crystal; case; method; remark; C_Q(¹⁷O) [MHz]
amorphous InGaZnO4 with a low mass density of 5.24 g cm⁻³; "O atom (bonded to 1 In, 1 Ga and 1 Zn; 3.79 Å from the defect) at an O vacancy (charge 0; the missing O was bonded to 1 Ga and 2 Zn; nearest metals Ga at 1.6 Å, Zn at 1.7 Å, Zn at 2.1 Å, Zn at 2.9 Å and Ga at 3.0 Å)"; LAK on r2SCAN geometries; "such values missed their lab check; a learned potential made the glass; includes a lasting rearrangement of the glass"; 3.39